First-principles data

formula & system & method & remark & result \\
\hline
aqueous H2O2 oxidation of Si(OH)2F-CH2SiH3 at its Si-C bond (cluster model of SiC or SiCO) & 3 further explicit waters, etchant at 1 mol/L, multistep oxidation & ωB97M-V/SMD//B3LYP-D4 & this method missed its lab check; probably too high, as this functional overestimates saddles with a long O-O bond & gas-phase ΔE_el part of the activation Gibbs energy at 25 °C 42.1 kJ mol⁻¹; continuum solvation contribution to ΔG‡ at 25 °C 42.3 kJ mol⁻¹; ZPE part of the Gibbs barrier (25 °C) 4.2 kJ mol⁻¹; thermal enthalpy part of the Gibbs energy barrier at 25 °C -2.2 kJ mol⁻¹; -TΔS term in the Gibbs free energy barrier at 25 °C 57.5 kJ mol⁻¹ \\
reaction H2* → 2 H* on Al-terminated Al3Ti(110) precovered with 21.4 H per nm² & 1.4 nm² cell & RPBE//rev-vdW-DF2 & the surface itself rearranges; the barrier may be too high, as the path starts above the reactants' lowest state; the layer rearranges into a higher form than its reference, and a lower one may exist; DFT didn't follow the whole path & reverse barrier referenced to the products adsorbed separately 1.23 eV \\